First-principles data

| Formula | Symmetry | Case | Theory | Formation energy E_f [eV] |
|---|---|---|---|---|
| trigonal SnSi5C6 | P3m1 | neutral antisite Si on the Sn sublattice (Si_Sn), 48-atom cell, from the pure elements | PET-OMat-S (machine-learned potential) | -3.30 |